{"formula": "Zr₂TaWC₄", "sg": "R-3m", "xc": "r2SCAN meta-GGA", "net magnetic moment μ [Bohr magnetons per atom]": 0.00}
{"formula": "V3(PO4)2", "sg": "Cmce", "xc": "r2SCAN+U", "net magnetic moment μ [Bohr magnetons per atom]": 0.00}